Simulation summary

single gas-phase pair of neutral Al and Tl atoms, most stable electronic state found, E = 0 for the dissociated atoms
functional: scalar-relativistic PBE0
remark: not checked against measurements; lacks spin-orbit coupling, which matters here
pair interaction energy at an interatomic distance of 1 Å: 132.8 eV
pair interaction energy at an interatomic distance of 1.1 Å: 85.13 eV
pair interaction energy at an interatomic distance of 1.2 Å: 55.54 eV
pair interaction energy at an interatomic distance of 1.3 Å: 36.76 eV
pair interaction energy at an interatomic distance of 1.4 Å: 24.51 eV
pair interaction energy at an interatomic distance of 1.5 Å: 16.33 eV

single gas-phase pair of neutral Li and Zn atoms, most stable electronic state found, E = 0 for the dissociated atoms
functional: scalar-relativistic ωB97M-V
remark: not checked against measurements
pair interaction energy at an interatomic distance of 2.2 Å: 0.276 eV
pair interaction energy at an interatomic distance of 2.4 Å: 0.020 eV
pair interaction energy at an interatomic distance of 2.6 Å: -0.093 eV